According to RPBE on rescaled r2SCAN geometries, a freestanding [100]-oriented nanowire, 1.25 nm in diameter, of niobium monoarsenide (I4_1md) (24-atom Nb12As12 repeat unit, axial transport at 300 K) (remark: not checked against measurements; partly reconstructed from the ideal cut; functionals differ widely on its moments; its moments gain little, and may vanish with more k-points) has a ballistic conductance of 4.18 G₀, a ballistic conductance per unit cross-sectional area of 0.260 ×10¹⁵ S/m², a (G_bal/A)/(G_bal/A)_bulk of 4.86 and a conductivity ratio σ/σ_bulk assuming equal, constant relaxation times of 1.97.
According to PBEsol + non-self-consistent spin-orbit coupling on rescaled r2SCAN geometries, a freestanding [010]-oriented nanowire, 1.06 nm in diameter, of rhodium monosilicide (Pnma) (20-atom Rh10Si10 repeat unit, axial transport at 300 K) (remark: not checked against measurements; partly reconstructed from the ideal cut) has a ballistic conductance of 5.32 G₀, a ballistic conductance per unit cross-sectional area of 0.470 ×10¹⁵ S/m², a (G_bal/A)/(G_bal/A)_bulk of 1.25 and a conductivity ratio σ/σ_bulk assuming equal, constant relaxation times of 0.681.
According to RPBE on rescaled r2SCAN geometries, a freestanding [110]-oriented nanowire, 0.63 nm in diameter, of iridium (Fm-3m) (6 atoms/cell, 300 K, I ∥ wire axis) (remark: not checked against measurements; the relaxation wasn't fully converged; functionals differ widely on its moments) has a ballistic conductance of 8.07 G₀, a ballistic conductance per unit cross-sectional area of 1.95 ×10¹⁵ S/m², a (G_bal/A)/(G_bal/A)_bulk of 0.979, a conductivity ratio σ/σ_bulk assuming equal, constant relaxation times of 0.587 and a majority-spin fraction of the ballistic conductance of 38 %.
According to RPBE on rescaled r2SCAN geometries, a freestanding [0001]-oriented nanowire, 0.64 nm in diameter, of osmium (P6_3/mmc) (10 atoms/cell, 300 K, I ∥ wire axis) (remark: not checked against measurements; functionals differ widely on its moments) has a G_ball (ΔEF = -0.2 eV) of 6.48 G₀, a G_ball (ΔEF = -0.1 eV) of 6.57 G₀, a G_ball (ΔEF = +0.1 eV) of 5.40 G₀ and a G_ball (ΔEF = +0.2 eV) of 5.40 G₀.